First-principles data

[r2SCAN+D3(BJ)] HfZr2S2Se2Te2 [Cm], +1.2% isotropic strain within the (001) plane: density of states within about 0.2 eV of the Fermi level = 0.075 states/eV per atom, energy relative to the unstrained cell = 1.493 meV/atom, mean in-plane stress, positive in tension = 0.736 GPa
[HISS+SOC] Sc2Al3 [P4/m]: density of states within about 0.2 eV of the Fermi level = 0.412 states/eV per atom
[DFT (LDA)] Ti2RuRh [Fm-3m]: density of states within about 0.2 eV of the Fermi level = 0.957 states/eV per atom, mean Fermi velocity = 3.181 10⁵ m/s
[DFT (LDA)] barium digermanide (BaGe2) [P-3m1]: density of states within about 0.2 eV of the Fermi level = 0.141 states/eV per atom
[DFT (LDA)] φ-AgIn2 [I4/mcm], -3% biaxial strain in the (001) plane, other dimensions held: density of states within about 0.2 eV of the Fermi level = 0.370 states/eV per atom
[HSE12s] L21 MnCo2Sn, +3.38% shear deformation between [110] and [001]: density of states within about 0.2 eV of the Fermi level = 0.264 states/eV per atom, spin polarisation near the Fermi level = -38.12 %, largest spin moment on one atom = 4.376 μB; vs measured: unstrained MnCo2Sn (L2_1, Fm-3m): ordered moment = 3.6 μB (for Mn)
[DFT-PBEsol] germanium antimonide (GeSb) [Fm-3m]: density of states within about 0.2 eV of the Fermi level = 0.488 states/eV per atom, Drude plasma energy (mean over directions) = 11.12 eV, resistivity times mean free path, ρλ (mean over directions) = 6.161 10⁻¹⁶ Ω m²
[DFT (LDA)] VHfS3Se [P3m1]: density of states within about 0.2 eV of the Fermi level = 0.376 states/eV per atom, spin polarisation near the Fermi level = 18.13 %, largest spin moment on one atom = 0.793 μB